DFT results

Compound, Symmetry, Method, ΔE_f [eV per atom]
InAlN2 (indium aluminum nitride), #8, r2SCAN+rVV10, -0.86
intermetallic Ni7Be5, #164, r²SCAN, -0.35